| Formula | Case | Method | Remark | Reaction energy (each species adsorbed separately) [eV] |
|---|---|---|---|---|
| reaction Ru(Cp)* + H* → Ru* + CpH* on Ru(10-15) | - | optB88-vdW//rev-vdW-DF2 | this method puts whole depositions too far uphill | 0.72 |
| loss of one O atom from adsorbed CO2 to the Mo(110) surface, leaving CO* and O*, at a carbon precoverage of 5.3 atoms per nm² | 1.12 nm² cell | RPBE//rev-vdW-DF2 | not checked against measurements; the surface itself rearranges; the layer rearranges into a lower form than its reference; the layer has a lower arrangement that the search missed | -1.16 |